Task: estimate the ωB97M-V//ωB97X-D3(BJ) result for the gas-phase dissociative ionization e⁻ + VCl3(NMe2) → VCl2(NMe2) + Cl⁺ + 2 e⁻ (remark: not checked against measurements).
Answer: thermochemical threshold E_th(0 K) 16.27 eV

Task: estimate the B2GP-PLYP-D3(BJ)//ωB97X-D3(BJ) result for the gas-phase dissociative electron attachment e⁻ + InMe2(Me-amd) → InMe2 + Me-amd⁻ (Me-amd: N,N'-dimethylacetamidinato) (remark: not checked against measurements).
Answer: thermochemical threshold E_th(0 K) 2.01 eV

Q: What does PBE0-D3(BJ)//ωB97X-D3(BJ) give for the gas-phase electron–MoSF2 collision process yielding the MoF2⁺ fragment ion, a neutral S atom and 2 free electrons (remark: not checked against measurements)?
A: The thermochemical threshold E_th(0 K) is 13.36 eV.

Task: estimate the PBE0-D3(BJ)//ωB97X-D3(BJ) result for the gas-phase dissociative ionization e⁻ + BMe3(OH2) → BMe3 + H2O⁺ + 2 e⁻ (remark: not checked against measurements).
Answer: thermochemical threshold E_th(0 K) 12.45 eV

Q: What does r2SCAN-D4//ωB97X-D3(BJ) give for the gas-phase dissociative ionization e⁻ + LiCp → Li⁺ + Cp + 2 e⁻ (remark: not checked against measurements)?
A: The thermochemical threshold E_th(0 K) is 8.86 eV.

Q: What does PBE0-D3(BJ)//ωB97X-D3(BJ) give for the gas-phase dissociative electron attachment e⁻ + CrO2(NH2)2 → CrO(NH2)2 + O⁻ (remark: not checked against measurements; the double hybrid and the other functionals disagree; a structure keeps a stray imaginary mode)?
A: The thermochemical threshold E_th(0 K) is 3.02 eV.

Q: What does CCSD(T)//ωB97X-D3(BJ) give for the gas-phase dissociative ionization e⁻ + Zr(NEtMe) → Zr⁺ + NEtMe + 2 e⁻ (remark: not checked against measurements; a ground state's spin is unsure; an atom's spin-orbit lowering may be too small)?
A: The thermochemical threshold E_th(0 K) is 10.23 eV.

Q: What does ωB97M-V//ωB97X-D3(BJ) give for the gas-phase ion-pair formation e⁻ + InMe2(SH) → InMe(SH)⁺ + CH3⁻ + e⁻ (remark: not checked against measurements)?
A: The thermochemical threshold E_th(0 K) is 9.18 eV.